1. a bilayer of GaSe-type In2SSe (Se-In-In-S from the bottom) on InSe in AbbA AbbA stacking, sites lettered from the bottom, anions in capitals, strained to a common lattice: HSE06-D3(BJ) on r²SCAN+rVV10 geometries (remark: not checked against measurements; sensitive to the layer spacing, which this method didn't relax) stacking energy relative to AbbA BccB 131.89 meV per unit cell